Computed values

At the PET-OMat-S (machine-learned potential) level, monoclinic Nb2S8TiV (Cm, no. 8) ((001) plane strained biaxially by +2%) shows an average volume per atom of 22.5 Å^3/atom.